First-principles data

According to HSE06 on r²SCAN geometries, an O atom (bonded to 1 In and 2 Ga; 3.54 Å from the defect) at interstitial H (charge -1; as a hydroxyl; nearest metals Ga at 2.3 Å, Zn at 2.6 Å, In at 2.7 Å, Ga at 2.7 Å and Ga at 3.0 Å) in a-InGaZnO (In:Ga:Zn = 3:2:1) (remark: such values missed their lab check; a learned potential made the glass; it may ionize in a larger cell; metals trap two of the electrons, and in HSE06 such forms are almost never as stable as charge +1) has a quadrupole coupling C_Q of ¹⁷O of 5.62 MHz.
According to rev-vdW-DF2, the surface reaction CH3CH2I(ads) → C2H5(ads) + I(ads) on Cp-covered Ir(111) (1.9 Cp nm⁻²) (lateral cell area: 1.61 nm²) (remark: this method missed its lab check on clean surfaces' barriers; the layer has a lower arrangement that the search missed; any barrier to entering the layer is left out; further bonds break past the saddle) has an energy of the transition state relative to the gas-phase reactant of -0.64 eV.
At the PBEsol ΔSCF on r²SCAN+rVV10 geometries level, an Al atom (bonded to O and 2 C, and to O of the surface) of intact adsorbed AlMe2(OiPr) on bare monoclinic-phase HfO2 (-111) substrate (surface concentration Γ = 0.76 nm⁻²) (remark: its lab check passed, but had no case like this; its calibration, in a metal, may not carry over) shows a core-level Al 2p3/2 binding energy (from the vacuum level of the adsorbate-free surface, calibrated to one measured line) of 78.17 eV.
At the r²SCAN level, brittle cleavage along a (100) sheet of Sn solutes occupying Mo lattice sites in molybdenum (Mo) (space group Im-3m, #229) (2.52 Sn atoms/nm² (1 per 4 primitive in-plane cells), charge-neutral supercell, cleavage plane between atomic layers 1.58 Å apart, Sn in the crystal prior to cleavage) (remark: r2SCAN probably overstates the clean faces' magnetism) shows a Bader charge of Sn of -0.22 e, a shortest Sn-Mo distance of 2.801 Å and an expansion normal to the sheet of 0.07 Å.
According to r²SCAN, He trapped at a vacancy of Si in Mo3Si (space group Pm-3n) (He next to 2 Mo and 4 Si, one Mo atom moved from its own site to a site of Si) has a shortest He-Mo distance of 2.26 Å, a shortest He-Si distance of 2.70 Å and a distance of He from the nearest ideal Mo site (a vacated one) of 0.03 Å.
According to harmonic transition-state theory on RPBE//rev-vdW-DF2, chlorine-assisted abstraction Si2H6* + Cl* → SiH3SiH2* + HCl* on Ru(0001) precovered with 5.9 Cl per nm² (lateral cell area: 1.02 nm²) (remark: an adsorbate has partly split; it may split as it lands; the barrier may be too high, as the path starts above the reactants' lowest state; a lower path, on which other bonds change too, may exist; the barrier may be too low, as DFT didn't follow the whole path) has a log10 of the forward rate constant in s⁻¹ (200 °C, per site at unit coverages) of -7.4, a log10 of the forward rate constant in s⁻¹ (300 °C, per site at unit coverages) of -3.8 and a log10 of the forward rate constant in s⁻¹ (400 °C, per site at unit coverages) of -1.3.
At the r²SCAN + T-matrix and Boltzmann transport level, V on Mg's site in MgO (space group Fm-3m) (charge +1, 2 unpaired electrons, no free-carrier scattering, 1e20 defects/cm³) (remark: this method missed its lab check on dopants that give free carriers; the defect's scattering is probably a little low; leaves out scattering by the defect's spin or reorientation) shows a lattice thermal conductivity at 300 K (free paths limited by boundaries to 20 nm) of 18.1 W/(m K), a lattice thermal conductivity at 300 K (free paths limited by boundaries to 100 nm) of 29.3 W/(m K) and a lattice thermal conductivity at 300 K (free paths limited by boundaries to 1000 nm) of 39.6 W/(m K).
At the HISS level, Al2O3/Ge(001) interface with a nearby oxygen vacancy (6.0 Å into the amorphous Al2O3 from interface 1, the upper (001) face of Ge against Al2O3, total charge +1, reaction: H in the O vacancy → the vacancy + H on a nearby anion) (remark: one path at one site in one model; an end point may not be fully relaxed; the path dips below its start; the path dips below its end; not checked against measurements) shows a reaction energy (final less initial state) of 2.18 eV.
According to r²SCAN, the V_Ga-H complex near the interface of Al2SiO5 on GaN(0001) (interface 1 (Al2SiO5 on Ga-polar GaN(0001)), 3.5 Å into the GaN) (remark: one site in one model; the defect moves or rebonds away from this site; includes a wider rearrangement of the stack; not checked against measurements) has a binding energy (positive if bound) relative to a free H atom (charge +2 before and after) of 3.82 eV and a binding energy (positive if bound) relative to a free H atom (Fermi level at mid-gap of GaN) of 4.47 eV.
At the LAK on r²SCAN geometries level, an O atom (bonded to 1 In, 1 Ga and 1 Zn; 1.65 Å from the defect) at interstitial H (charge +1; as a hydroxyl; nearest metals Ga at 2.4 Å, Ga at 2.4 Å, Zn at 2.6 Å, Zn at 2.7 Å and In at 2.8 Å) in a-InGaZnO (In:Ga:Zn = 1:2:1) (remark: such values missed their lab check; a learned potential made the glass) shows a quadrupole coupling C_Q of ¹⁷O of 3.34 MHz.
At the HSE level, an O vacancy with added H near the interface of Si4O5N2 on Si(001) (0.6 Å into the Si from interface 2) (remark: one site in one model) shows a net spin moment (charge state +1) of 0.00 μB, a length of the H atom's shortest bond, to Si (charge state +1) of 1.609 Å and an intrinsic atomic orbital (IAO) charge of the H atom (charge state +1) of -0.13 e.
According to B3LYP-D4/C-PCM, the third TS in the aqueous-phase cleavage of the Si-Ge bond of SiH3-GeH3 (a cluster model of SiGe) by OH⁻ anion with N(CH3)4⁺ cation (3 further explicit waters, etchant at 1 mol/L, its parts already together, associative path; at this point: H transfer) has a Si-Ge distance (bond to the leaving group) of 4.138 Å and a magnitude of the imaginary frequency of 1347 cm-1.
At the LAK on r²SCAN geometries level, an O atom (bonded to 2 In and 2 Zn at 2.02 to 2.33 Å) in amorphous oxide of In and Zn in the atomic ratio 1:2 (undefected host, quenched structure no. 3) (remark: such values missed their lab check; a learned potential made the glass) shows a quadrupole coupling C_Q of ¹⁷O of 1.56 MHz.
According to r²SCAN molecular dynamics, one impact of a neutral 15 eV Ar atom on (100)-oriented Si0.5Ge0.5 (2×1 surface reconstruction, termination of 1 Cl/dimer atom) (incident along the surface normal, aim point 0.1 Å from the topmost Si, trajectory 0.64 Å from Cl (1.9 Å above the top) and 0.10 Å from a top Si, T = 0 K, depth measured down from the topmost host atom (negative above)) (remark: one trajectory, not a mean) has a kinetic energy of the slab (at 1.3 fs) of 0.00 eV, a kinetic energy of the slab (at 8.9 fs) of 0.00 eV, a kinetic energy of the slab (at 16.6 fs) of 0.02 eV, a kinetic energy of the slab (at 25 fs) of 0.78 eV, a kinetic energy of the slab (at 29.2 fs) of 2.68 eV and a kinetic energy of the slab (at 40.7 fs) of 9.52 eV.
At the HSE06 (partly with r²SCAN force constants) + T-matrix and Boltzmann transport level, the Mn_In defect in indium arsenide (InAs) (defect charge -1, spin moment 5 μB, phonon-electron scattering not included) (remark: the same calculation in r2SCAN missed its lab check on dopants that give free carriers; the defect's scattering is probably a little low; leaves out scattering by the defect's spin or reorientation; the change in the bonds probably reaches beyond the atoms calculated) shows a lattice thermal conductivity at 300 K (1e17 defects/cm³) of 27.2 W/(m K), a lattice thermal conductivity at 300 K (1e18 defects/cm³) of 27.1 W/(m K), a lattice thermal conductivity at 300 K (1e19 defects/cm³) of 26.2 W/(m K), a lattice thermal conductivity at 300 K (1e20 defects/cm³) of 20.6 W/(m K) and a lattice thermal conductivity at 300 K (1e21 defects/cm³) of 10.3 W/(m K).
At the DD-PBE0 on HSE06 geometries level, Al_Ga-Li_Ga in beta-gallium oxide (space group C2/m, #12) (-1 charge state, spin-1/2, at Ga sites with 4 and 6 O neighbors at average distances of 1.84 and 2.00 Å respectively, near-C1 symmetry) shows a net spin on all the Al atoms of 0.00 electrons, a net spin on all the Ga atoms of -0.02 electrons, a net spin on all the Li atoms of 0.00 electrons and a net spin on all the O atoms of 1.02 electrons.
At the rev-vdW-DF2 level, adsorbed CH2CHCHCH2 on Rh(211) with preadsorbed O at 5.6 atoms/nm² (lateral cell area: 1.07 nm²) (remark: the layer rearranges into a higher form than its reference, and a lower one may exist; the search may have missed a lower arrangement of the layer) shows a shortest bond from adsorbate C to surface Rh of 2.14 Å and a longest C-C bond length within the adsorbate of 1.46 Å.
At the ωB97M-V//ωB97X-D3(BJ) level, Rh(Me-amd)(CO)2(g) + NH2(g) → Rh(CH3NC(CH2)NCH3)(CO)2(g) + NH3(g) (Me-amd: N,N'-dimethylacetamidinate) (remark: this method missed its lab check on activation energies) shows an activation enthalpy at 298 K (from separated reactants, doublet path) of 28.5 kJ/mol.
At the RPBE//rev-vdW-DF2 level, the elementary step NbI5* → NbI4* + I* on the I-precovered (5.2 per nm²) Si-terminated NbSi2(10-12) surface (lateral cell area: 1.53 nm²) (remark: only an estimate, as no saddle converged; it binds differently on the clean surface; the top lies below the separated reactants or products) shows an energy of the transition state less that on the clean surface, both relative to the gas of 1.14 eV.
At the LAK on r²SCAN geometries level, a Ga atom (bonded to 4 O; 3.85 Å from the defect) at interstitial H (charge +1; as a hydroxyl; nearest metals Zn at 2.5 Å, Zn at 2.6 Å, Zn at 2.6 Å, Zn at 2.7 Å and Zn at 2.7 Å) in amorphous Ga-Zn oxide (Ga:Zn = 1:5) (remark: such values missed their lab check; a learned potential made the glass; includes a lasting rearrangement of the glass; the sign means little, as η is near 1) shows a quadrupole coupling C_Q of ⁷¹Ga of 8.3 MHz.
According to LC-ωPBE-D3(BJ)/SMD//B3LYP-D4, the aqueous cleavage of the Ge-Ge bond of GeH2(GeH3)-GeH3 (a cluster model of germanium) by HF (no further explicit waters, etchant at 1 mol/L, direct path with no adduct) (remark: this method missed its lab check) has a Gibbs energy of the reactant complex relative to the separated reactants (25 °C) of 22.4 kJ/mol, a Gibbs energy of the transition state relative to the separated reactants (Ge-F forms, Ge-Ge breaks and H transfer, 25 °C) of 195.8 kJ/mol and a Gibbs energy of the product complex relative to the separated reactants (25 °C) of 3.2 kJ/mol.
At the r²SCAN molecular dynamics level, a primary knock-on tungsten atom in tungsten disulfide (WS2) (2H phase, CN = 6 (S), 150-atom supercell, T = 0 K, r2SCAN+rVV10 lattice parameters, v₀ ∥ [-1 0.52 0.48 0.11], 36° from a bond axis, miss distance 0.9 Å to the W atom 3.0 Å ahead, single MD trajectory, 35.7 eV PKA) shows a distance of the struck atom from its site (at 94.41 fs) of 2.51 Å, a distance of the struck atom from its site (at 140 fs) of 3.12 Å, a distance of the struck atom from its site (at 210.35 fs) of 3.87 Å, a distance of the struck atom from its site (at 314.52 fs) of 4.14 Å, a distance of the struck atom from its site (at 471.14 fs) of 3.41 Å and a distance of the struck atom from its site (at 704.32 fs) of 2.53 Å.
At the r²SCAN+rVV10 on rev-vdW-DF2 geometries level, an ordered monolayer of the amine C4H11N (R-NH2 → RNH2*, R = butyl) on bare CoSi2(111), ending in a Si-Co-Si trilayer (3.28 molecules per nm², 2 per cell) (remark: not checked against measurements) shows a work function of the uncoated surface of 5.34 eV.
According to optB86b-vdW on r²SCAN geometries, vacancy-mediated Au diffusion in zirconium diboride (ZrB2) (space group P6/mmm, #191) (substitutional on the Zr site, paired with a Zr vacancy, chemical potentials limited by the elemental phases or spontaneous vacancy formation, competing compounds neglected) (remark: the same calculation in r2SCAN missed its lab check; may not be converged with the cell's size; diffusion in real samples may be far faster) has an activation energy of diffusion with equilibrium vacancies (Zr-rich) of 9.58 eV and an activation energy of diffusion with equilibrium vacancies (B-rich) of 6.42 eV.
According to PBEsol on HSE06 geometries, the Be_Si defect in 3C-silicon carbide (space group F-43m, #216) (3C polytype, charge -1, spin 1/2, about C3v symmetry, nucleus: Si with 4 C at 1.88 to 1.89 Å, 4.64 Å from the atom with the most spin, mean of 3 alike) (remark: the isotropic part lacks core polarization) has an isotropic ²⁹Si hyperfine coupling a of -1.53 MHz and an axial ²⁹Si hyperfine coupling b (A∥ = a + 2b) of -0.99 MHz.
At the ωB97M-V/C-PCM//B3LYP-D4 level, Si–O bond scission in Si(CH3)2(OH)–OSiH3 (low-k SiCOH cluster model) by H3PO4 together with H3O⁺ in water (explicit solvation by 3 extra waters, 1 molar etchant in preassociated form, direct channel, not via an adduct) (remark: this method missed its lab check; the change with temperature is unreliable) shows a log10 of the Eyring rate per bond in s⁻¹ (80 °C, 1 mol/L of preassociated etchant) of -2.0 and a log10 of the Eyring rate per bond in s⁻¹ (160 °C, 1 mol/L of preassociated etchant) of -1.2.
At the DD-PBE0 on HSE06 geometries level, B_Si-F_O in zircon-type hafnium silicate (charge -1, spin 1/2, about Cs symmetry, nucleus: O with 1 Si at 1.65 Å and 2 Hf at 2.10 to 2.11 Å, 2.66 Å from the atom with the most spin) (remark: this charge is never the stable one) shows an isotropic ¹⁷O hyperfine coupling a of -65.1 MHz, an axial ¹⁷O hyperfine coupling b (A∥ = a + 2b) of -7.28 MHz, a quadrupole coupling eQVzz/h of ¹⁷O of -2.43 MHz and a net spin on the atom (in its Voronoi cell) of 0.057 electrons.
At the HSE level, Li on Al's site next to Sc on Al's site in wurtzite AlN (space group P63mc) (charge -1, spin 1/2, about Cs symmetry, nucleus: N with 3 Al at 1.82 to 1.85 Å and 1 Li at 1.95 Å, 3.21 Å from the atom with the most spin, mean of 2 alike) shows a principal ¹⁴N hyperfine value (smallest in size) of 1.55 MHz, a principal ¹⁴N hyperfine value (middle in size) of 1.56 MHz, a principal ¹⁴N hyperfine value (largest in size) of 9.96 MHz and a core-polarization part of the isotropic ¹⁴N hyperfine coupling of -2.64 MHz.
At the r²SCAN level, an O atom (of a hydroxyl; neighbours Ga at 1.86 Å (which has 4 O), In at 2.11 Å (6 O); H at 1.023 Å; 1.02 Å from the defect) at interstitial H (charge +1; as a hydroxyl; nearest metals Ga at 2.3 Å, In at 2.6 Å, In at 2.7 Å, In at 2.9 Å and In at 2.9 Å) in amorphous In-Ga-Zn oxide (In:Ga:Zn = 2:3:1) (remark: not checked against measurements; a learned potential made the glass; without the cell's charged background, about 0.2 eV higher per unit of positive charge; with the core hole its sign may differ) shows an initial-state O 1s binding-energy shift (relative to its element's mean in the defect-free film) of 0.37 eV and an initial-state O 1s binding-energy shift (relative to the same atom without the defect) of 0.39 eV.
According to PBEsol ΔSCF on HSE06 geometries, a Ge atom (bonded to 4 Ge at 2.43 to 2.48 Å; 3.3 Å from the defect's centre; 5.0 Å into the Ge from the interface) at interstitial H (charge +1; 7.3 Å into the Ge from the interface) in a stack of GeO2 on (001) germanium (remark: atoms' shifts narrowly missed their lab check; one small model of the interface) has a core-level Ge 2p binding-energy shift (relative to the mean line inside the Ge without the defect) of 0.29 eV, an initial-state part of the Ge 2p shift (relative to the mean line inside the Ge without the defect) of 0.30 eV and a final-state (screening) part of the Ge 2p shift (relative to the mean line inside the Ge without the defect) of -0.01 eV.
According to HSE06-D3(BJ)//r²SCAN+rVV10, the reaction Sn(tfac)2* + 2 F* → Sn vacancy + SnF2(tfac)2(g) (tfac = trifluoroacetylacetonate) at a top Sn atom (originally bonded to 6 F) on (001)-oriented SnF4 surface (A = 1.65 nm² per surface cell) (remark: not checked against measurements) has a desorption energy of the etch product of 3.15 eV.
At the HISS level, carbon on the oxygen site with added fluorine near the interface of a-Al2O3 on a-InGaZnO4 (at a depth of 1.2 Å in amorphous InGaZnO4 from interface 1) (remark: one site in one model; a nearby site is lower; a lower state of another sort isn't counted; includes a wider rearrangement of the stack; an unsure charge correction; its depth differs with its charge; not checked against measurements) shows a binding energy (positive if bound) relative to a free F atom (charge +5 before and after) of 6.70 eV.